{"compound": "amorphous In-Zn oxide (In:Zn = 1:1)", "system": "O atom (bonded to 3 In and 1 Zn; 3.00 Å from the defect) at an O vacancy (charge 0; the missing O was bonded to 2 In and 2 Zn; nearest metals Zn at 1.7 Å, In at 1.8 Å, In at 2.1 Å, Zn at 2.3 Å and Zn at 3.0 Å)", "method": "r²SCAN", "remark": "not checked against measurements; a learned potential made the glass; with the core hole its sign may differ", "O 1s XPS binding energy shift (initial-state approximation) referenced to the mean of all O sites in the defect-free film [eV]": -0.26, "initial-state O 1s core-level shift (CLS) from the same atom's binding energy in the pristine structure [eV]": 0.09}